ScNi5 (space group No. 216)
functional: DFT (PBEsol)
density of states within about 0.2 eV of the Fermi level: 1.427 states/eV per atom

CaH4O2BrCl (space group No. 44)
functional: hybrid DFT (HSE06)
remark: doubtful
hole mass (harmonic mean over directions): 1.830 m_e

ZrTe2S6 (space group No. 12)
functional: r²SCAN+D3(BJ)
lowest optical phonon at the zone centre (negative if imaginary): -58.45 cm⁻¹

MgCdZnS3 (space group P3m1), -2.4% biaxial strain in the (0001) plane
functional: MACE-MPA-0 (machine-learned potential)
volume: 22 Å³ per atom

NaAg2InCl6 (space group No. 146)
functional: DFT (r2SCAN)
mean electron mass: 0.42 electron masses

Pb4SSeTe2 (space group No. 6)
functional: rVV10
volume: 33 Å³ per atom

Al2Se2Te (space group I41md), at 2 GPa
functional: DD-r²SCANH
calculated smallest direct gap: 3.777 eV

Ta5Mo3 (space group No. 25)
functional: DFT (r2SCAN)
density: 14.56 g/cm³
mean distance to the nearest neighbour: 2.772 Å
lattice constant a: 3.215 Å
lattice constant b: 6.458 Å
lattice constant c: 6.550 Å
mean distance from the Ta site to its first shell of neighbours: 2.998 Å

ScPO4 (space group No. 14), constrained to the ScSbO4 lattice
functional: r²SCAN+D3(BJ)
calculated smallest direct gap: 3.060 eV

CaCd2Zn2Te5 (space group No. 160)
functional: hybrid DFT (HSE06)
remark: without LO-TO splitting
top optical phonon: 230 cm⁻¹

Sc4S3O5 (space group No. 8)
functional: SevenNet-0 (machine-learned potential)
energy of formation: -2.4 eV per atom

TaB2 (space group No. 59)
functional: PET-OMAD-S (machine-learned potential)
energy of formation: -0.4 eV per atom
lab value: TaB2 (P6/mmm): formation enthalpy = -51.7 kcal/mol (298 K)